At the r2SCAN meta-GGA level, K₂NaUCl₆ in Fm3̄m shows a ΔH_f of -2.17 eV/atom.
According to HSE06 hybrid DFT, a neutral Ir_Ga center in Ir₇Ga in Fm3̄m (32-atom host supercell, Ga-rich regime) (remark: doubtful: it includes the strain energy of another functional's geometry) has a formation energy E_f of 1.05 eV.
According to r2SCAN meta-GGA, a neutral V_Au center (site 1 of 2) in Ca₈PdAu₅ in I4̄ (28-atom cell, chemical potentials of the pure elements) has a formation energy E_f of 1.68 eV.
At the PET-MAD-S 1.6 (machine-learned potential) level, RaCa2As2 in P-3m1 shows a Hill shear modulus of 21.56 GPa, an E_VRH of 54.67 GPa, an elastic stiffness c11 of 68.98 GPa, an elastic stiffness c12 of 29.16 GPa, an elastic stiffness c13 of 24.95 GPa and an elastic stiffness c33 of 58.58 GPa.
At the r2SCAN meta-GGA level, an Al_As center in Y₈ZnAs₃Te₄ in R3̄m (sublattice concentration 1/6) shows a substitution energy E_sub of 3.56 eV.
According to HSE06 hybrid DFT, Ga2B4AsSb5 in Pmm2 has a computed bandgap of 0.42 eV.
According to HISS, a film with its surfaces parallel to the (001) planes of BaMgS₂ (~9 Å thick, indexed on the ordered crystal's axes, outermost Ba replaced by Pb) has a computed E_g (direct) of 2.731 eV.
According to HSE03, a neutral V_Ta center (site 1 of 2) in Ta₂WSe₂Te₄ in P3m1 (36 atoms per supercell) (remark: doubtful: the cells may differ in a second way, such as a distortion that only some of them made, so their differences needn't come from the stated change) has an average DOS within approximately ±0.4 eV of the Fermi level of 0.332 states/eV per atom.
According to DFT-LDA, CsTl₂NbTe₃Se in Cm has a computed bandgap of 1.53 eV.
At the HISS level, the (001) LiPoO₂Br surface in P2₁/m (14.3 Å slab) shows a computed E_g (direct) of 3.292 eV.
At the HISS level, the (100) surface of Sr2MgSb2 in Cmc21 (7.1 Å film) shows a computed E_g (direct) of 0.886 eV.
According to rVV10, GeSbTe3 in P21/m (remark: doubtful) has an average DOS within approximately ±0.2 eV of the Fermi level of 0.636 states/eV per atom.
According to MACE-MPA-0 (machine-learned potential), In3Ti2SnO6 in C2/m has a highest Gamma-point phonon wavenumber of the calculated cell of 479.6 cm-1 and an energy relative to the composition-weighted average of InSnO₂ and InTiO₂ in their R3̄m forms of -31.08 meV/atom.
According to DFT (PBEsol), the (010) TlHfS₂F surface in P2₁/m (12.7 Å slab) has an ionisation energy of 5.62 eV.
At the r2SCAN meta-GGA level, the (100) CaRuCoSi₂ surface in I4̄m2 (12.0 Å slab) shows an avg. NN distance r_NN of 2.444 Å, a slab thickness between the outermost nuclei of 10.21 Å and a smallest interatomic separation of 2.241 Å.
According to r2SCAN meta-GGA, the (001) Ba₂InO₄ surface in I4/mmm (19.8 Å slab) has an avg. NN distance r_NN of 2.275 Å, a slab thickness between the outermost nuclei of 17.52 Å and a smallest interatomic separation of 2.114 Å.
According to DFT (PBEsol), a neutral V_Zn center in PbHgZn₂Te₄ in Pmm2 (32-atom cell, chemical potentials of the pure elements) has a formation energy E_f of 1.20 eV.
At the PET-OMAD-S (machine-learned potential) level, an Au_Ag center in Sc₃AgIn₂ in P3̄m1 (sublattice concentration 1/6) shows a substitution energy E_sub of -0.93 eV.
According to r2SCAN meta-GGA, Co5IrPd6 in Cm (far pair) has an average DOS within approximately ±0.4 eV of the Fermi level of 0.811 states/eV per atom, a spin polarization near the Fermi level of -55.73 %, a net spin magnetization integrated over the cell of 26.36 μ_B, a highest spin moment of any atom of 2.222 μ_B and a pair interaction energy (negative = attractive) of 0.224 eV.
At the DD-r2SCANH level, Ge substituting for B in LiBC4N4 in P-43m (1 in 4) (remark: doubtful: the run may have ended in a false, metastable or unconverged electronic or spin state) shows a computed largest spacing between adjacent energy levels near the Fermi level of 7.942 eV and a computed energy gap between occupied and unoccupied states of 0.000 eV.
According to r2SCAN+D3(BJ), the (100) Rb₂MgClBr₃ surface in Immm (10.0 Å slab) has a specific surface energy of 0.28 J m-2.
At the DFT (PBEsol) level, VTi₃C₃N in R3m shows a compression modulus of 291 GPa.
According to vdW-DF2, Pd2Ni3GeSi3 in Amm2 has a spectral reflectance at 589 nm of 59.11 %, a real refractive index (589 nm) of 2.942, a k (589 nm) of 3.638, a real refractive index (193 nm) of 1.272 and a k (193 nm) of 2.164.
At the HISS level, a neutral V_Pd center in a sheet of PdCl₂ (36 atoms per supercell) (remark: doubtful: a hybrid seldom loses a moment, so this one has probably kept a false state from its start) shows a computed largest spacing between adjacent energy levels near the Fermi level of 2.458 eV, a computed energy gap between occupied and unoccupied states of 2.458 eV, a net spin magnetization integrated over the cell of 0.000 μ_B and a highest spin moment of any atom of 0.566 μ_B.